| formula | space group | system | theory | result |
|---|---|---|---|---|
| W$_{2}$MoS$_{3}$Se$_{3}$ | Cm, monoclinic | +1.6% biaxial strain parallel to (001) | PBE+D3(BJ) | energy relative to the unstrained cell 3.746 meV/atom; mean in-plane stress, positive in tension 2.118 GPa |
| Ga2LuAlO6 | R3 | - | PBEsol | hole mass (harmonic mean over directions) 2.150 m_e |